Computed values

ωB97M-V/SMD//B3LYP-D4 with no outer waters run on aqueous [In(C7H6N2)(H2O)5]³⁺, octahedral, singlet, ligand bound by 1 ring N, protonated at ring N; ligand, in any protonation state: benzimidazole finished: In–N(ring) Wiberg bond index = 0.46, lowest In–H2O bond order (Wiberg) = 0.31, WBI_max(In–OH₂) = 0.32